First-principles data

crystal & space group & functional & mean atomic volume [Å³/atom] \\
\hline
Mg4SnTe5 & Immm & PBEsol & 27.0 \\